DFT results

La₂NiCdO₆ (space group R3̄), R3̄-ordered, unlike-pair fraction 50% / optB86b-vdW+U / theoretical band gap 1.28 eV
K₄NaLiB₂P₄ (space group Cm), at 3 GPa / r2SCAN meta-GGA / theoretical band gap 2.14 eV
YCrO3 (space group Pnma), -0.8% uniaxial strain along [100] / vdW-DF (remark: not the ground state) / theoretical band gap 1.30 eV
Sc₄SbS₃ (space group Pmm2) / HISS / theoretical band gap 0.00 eV
Fe₃Cu₄ (space group R3), constrained to the Fe₃Ni₄ lattice / HSE06 hybrid DFT / theoretical band gap 0.00 eV
Ba₂UZnO₆ (space group Fm3̄m), ε_biax = +3% in the (001) plane / HSE06 hybrid DFT / theoretical band gap 3.54 eV
Ba₃BiO (space group Pm3̄m), ε_biax = +1% in the (111) plane / HSE06 hybrid DFT / theoretical band gap 0.00 eV
Fe₉Al₂Si (space group P3̄m1) / r2SCAN meta-GGA / theoretical band gap 0.00 eV